transition state in the aqueous cleavage of the Sc-O bond of Sc(OH)2(H2O)-OSc(OH)2(H2O) (a cluster model of Sc2O3) by OH⁻, 3 further explicit waters, etchant at 1 mol/L, hydrolysis; at this point: Sc-O breaks / B3LYP-D4/C-PCM / Sc-O distance (bond to the leaving group): 3.024 Å / magnitude of the imaginary frequency: 99 cm-1
gaseous TeCl(OEt), name: chloro(ethoxo)tellurium / ωB97X-D3(BJ) / Hirshfeld charge on the Te atom: 0.30 e / Hirshfeld charge on the Cl atom: -0.16 e / Hirshfeld charge on the ethoxo ligand: -0.14 e
a-Ta₂O₅ slab with 4.7 surface OH per nm², bis(ethylcyclopentadienyl)ruthenium adsorbed on a full inhibitor layer of aniline (bound by aniline + OH* → C6H6N* + H2O; 3.9 per nm²), supercell area of 1.27 nm² / r²SCAN+rVV10 (remark: one patch of a glass that a learned potential made; the slab has a lower form) / shortest distance from the molecule's H to an inhibitor's C: 2.66 Å / height of the precursor's Ru above the undisturbed layer's top heavy atom: 1.5 Å / net Bader charge of the adsorbed molecule: -0.01 e
fluorine-on-oxygen substitutional defect in amorphous indium-gallium-zinc oxide (In:Ga:Zn molar ratio of 1:2:1), O site whose first coordination shell was Ga, Ga, In and Zn at 1.84, 1.93, 2.10 and 2.30 Å, respectively / DD-PBE0 (remark: a learned potential made the glass; not checked against measurements; one site in one model) / reaction energy of filling the O vacancy (negative if favourable) (from ½F2, charge 0 when empty and +1 when filled, Fermi level at the conduction band minimum): -3.23 eV / reaction energy of filling the O vacancy (negative if favourable) (from ½F2, charge +2 when empty and +1 when filled, Fermi level at the conduction band minimum): -4.85 eV
gas-phase oxidative addition MoCp(CO)(NO) + SiH2Cl2 → Mo(SiH2Cl)CpCl(CO)(NO) / ωB97X-D3(BJ) / Si-Cl distance (reacting bond in the second reactant): 2.04 Å / Si-Cl Mayer bond order (reacting bond in the second reactant): 1.18 / Hirshfeld charge on the Si in the second reactant: 0.35 e
monoclinic HfO2 (space group P21/c), C on O's site next to C on O's site, charge +1, at a 3-fold site of O, C1 symmetry / r2SCAN / bond length C-C (at the defect): 1.300 Å / net spin moment: 1 μB
gaseous Zr(NH2)3⁻, singlet, anion of: triamidozirconium / B2GP-PLYP-D3(BJ)//ωB97X-D3(BJ) / electronic energy of the triplet relative to the singlet: 0.70 eV
hydroxylated monoclinic (1̄11) ZrO₂ with surface densities of 2.3 × 10¹⁴ cm⁻² terminal OH, 2.3 × 10¹⁴ cm⁻² bridging OH and 2.3 × 10¹⁴ cm⁻² H₂O, surface O atom (bonded to 3 Zr; 1.7 Å below the surface's top heavy atom; one of 6 alike) / PBEsol ΔSCF on r²SCAN+rVV10 geometries (remark: its lab check passed, but had no case like this) / core-level O 1s binding energy (from the vacuum level, calibrated to one measured line): 534.41 eV / core-level O 1s binding-energy shift (relative to the substrate's own line): -0.24 eV
Si-I, Au_Si, charge +1, spin 1, about Cs symmetry, nucleus: Si with 4 Si at 2.35 to 2.36 Å, 5.91 Å from the atom with the most spin, mean of 3 alike / DD-PBE0 on HSE06 geometries (remark: the ground state is unsure) / net spin on the atom (in its Voronoi cell): 0.032 electrons
F on O's site in amorphous In-Zn oxide (In:Zn = 5:1), at an O site originally bonded to Zn at 1.86 Å, Zn at 1.98 Å, In at 2.04 Å, Fermi level at the conduction band minimum, against ½F2 and ½O2 / DD-PBE0 (remark: a learned potential made the glass; not checked against measurements; one site in one model) / formation energy (charge +1): -1.45 eV
SiO₂ (amorphous, 4.1 surface F per nm²), tricarbonyl(trimethylenemethane)ruthenium adsorbed, supercell area of 1.45 nm² / optB88-vdW//r²SCAN+rVV10 (remark: not checked against measurements; one patch of a glass that a learned potential made; the slab has a lower form) / molecular adsorption energy (negative if bound): -0.91 eV
N-covered Ir(111) at a coverage of 3.9 N atoms/nm², starting from the clean surface, cell area 0.76 nm² / r²SCAN+rVV10 / mean Bader charge before the modification (surface Ir bonded to 1 N of the added atoms): -0.07 e / mean Bader charge after the modification (surface Ir bonded to 1 N of the added atoms): 0.22 e / mean length of the intact back bonds to Ir before the modification (surface Ir bonded to 1 N of the added atoms): 2.699 Å / mean length of the intact back bonds to Ir after the modification (surface Ir bonded to 1 N of the added atoms): 2.729 Å
monoclinic (P21/c) ZrO2 with Sc on 6.25% of the cation sites and compensating vacancies on 1.56% of the O sites, clamped to the polar phase's (001) plane at +2% biaxial strain, in its own lowest orientation, one quasi-random Zr30Sc2O63 cell / PBEsol (remark: not checked against measurements) / mean static permittivity (at fixed strain): 20.1 / static permittivity normal to the film (at fixed strain, with its long axis in the film's plane and its twofold axis in the film's plane): 22.5 / mean optical permittivity: 5.23 / lowest principal static permittivity (at fixed strain): 17.3 / middle principal static permittivity (at fixed strain): 20.5 / highest principal static permittivity (at fixed strain): 22.5
the reaction PO* → O* + P* on Ni-terminated δ-Ni2Si(100) (axes b < a < c) / r²SCAN+rVV10//rev-vdW-DF2 (remark: not checked against measurements; the surface itself rearranges) / reaction energy (each species adsorbed separately): -0.61 eV
amorphous InGaZnO4 of low density (5.53 g/cm³), O atom (bonded to 1 In, 1 Ga and 2 Zn; 2.87 Å from the defect) at interstitial H (charge +1; as a hydroxyl; nearest metals In at 2.5 Å, Zn at 2.6 Å, Zn at 2.8 Å, Ga at 2.9 Å and Zn at 3.2 Å) / r2SCAN (remark: such values missed their lab check; a learned potential made the glass) / quadrupole coupling C_Q of ¹⁷O: 1.87 MHz / field-gradient asymmetry η: 0.66
gaseous AlCl3(C2H4), name: trichloro(ethylene)aluminium / ωB97M-V//ωB97X-D3(BJ) / change in the anion's energy on relaxing from the neutral's geometry: -1.68 eV
cubic diamond (C), Ge_C-V_C associate, lowest-energy configuration for each charge state / r2SCAN / transition level above valence band (-1/-2): 2.38 eV / pressure coefficient of the transition level's height above the valence band (-1/-2): 2 meV/GPa / pressure coefficient of the transition level's depth below the conduction band (-1/-2): 3 meV/GPa
reactant complex of the gas-phase reaction Hf(CH3O)3Cp + SiF(OH)(OSiH3)2 → Hf(OSiF(OSiH3)2)(CH3O)2Cp + CH3OH, singlet; second reactant: a molecular model of a silanol beside a fluoride; surface modeled: silica / PW6B95-D3(BJ)//ωB97X-D3(BJ) (remark: not checked against measurements) / enthalpy at 298 K relative to the separated reactants: -61.9 kJ/mol
Sc-doped wurtzite GaN with Sc on 25% of cation sites, (0001) film, in-plane biaxial strain -2%, a single quasi-random Ga₃₆Sc₁₂N₄₈ configuration, best (lowest) unconstrained path found for reversing P in 48 f.u. / HSE06 on r²SCAN+rVV10 geometries (remark: not checked against measurements) / switching barrier: 93.1 meV per formula unit
bare Ge(100) p(2×2) surface with tilted dimers, Zn atom (in C2H5Zn; bonded to C, and to Ge of the surface) of reacted ZnEt2 (split into C2H5Zn (on Ge) and C2H5 (on Ge)), at a coverage of 0.78/nm² / r²SCAN ΔSCF on r²SCAN+rVV10 geometries (remark: its lab check passed, but had no case like this; its calibration, in a metal, may not carry over; other products may be lower) / core-level Zn 2p3/2 binding energy (from the vacuum level of the adsorbate-free surface, calibrated to one measured line): 1026.90 eV
regular network O atom close to the interface of amorphous HfO₂ on amorphous In₃GaZn₂O₈, 2.0 Å into the amorphous HfO2 from interface 1, total charge +1, reaction: O-H → H on another O, sought towards the channel's middle / r²SCAN + transition-state theory with a kT/h prefactor (remark: one path at one site in one model; not checked against measurements) / log10 of the zero-point-corrected forward rate per second (at 125 °C): -1.4 / log10 of the zero-point-corrected forward rate per second (at 400 °C): 4.6
amorphous In-Ga-Zn-O (In:Ga:Zn = 4:2:3), 96 O atoms, defect-free quenched configuration #6 / r2SCAN (remark: not checked against measurements; a learned potential made the glass) / mean initial-state O 1s binding-energy shift (of the 3 bonded to 4 In, relative to the mean of all): -0.23 eV / mean initial-state O 1s binding-energy shift (of the 4 bonded to 1 In and 2 Ga, relative to the mean of all): 0.03 eV / mean initial-state O 1s binding-energy shift (of the 14 bonded to 1 In, 1 Ga and 1 Zn, relative to the mean of all): -0.03 eV / mean initial-state O 1s binding-energy shift (of the 5 bonded to 1 In, 1 Ga and 2 Zn, relative to the mean of all): 0.02 eV / mean initial-state O 1s binding-energy shift (of the 7 bonded to 1 In and 3 Zn, relative to the mean of all): -0.06 eV
gaseous ZrF4(NMe3)⁻, doublet, anion of: tetrafluoro(trimethylamine)zirconium / ωB97X-D3(BJ) (remark: the ion is at best metastable) / highest Hirshfeld spin population on one F atom: 0.04 / Hirshfeld spin population on the trimethylamine ligand: 0.08
an O vacancy in amorphous In-Ga oxide (In:Ga = 3:1) / HSE06 (relaxed in HSE06) (remark: a learned potential made the glass; not checked against measurements) / standard deviation over sites of the lowest single-hop barrier (charge +2, the vacancy moves): 0.22 eV